Computed values

gaseous Mn(EtCp)2 by ωB97M(2)//PBE0-D3(BJ) (remark: a ground state's spin is unsure) -> energy of the sextet relative to the doublet 118.3 kJ/mol
gaseous Fe(triaz)3, triaz: 1,3-diisopropyltriazenido by r2SCAN-D4//PBE0-D3(BJ) (remark: a ground state's spin is unsure) -> energy of the sextet relative to the doublet 40.8 kJ/mol, energy of the quartet relative to the doublet 48.5 kJ/mol
gaseous Mn(MeCp)2 by PBE0-D3(BJ) (remark: a ground state's spin is unsure) -> energy of the sextet relative to the doublet -18.4 kJ/mol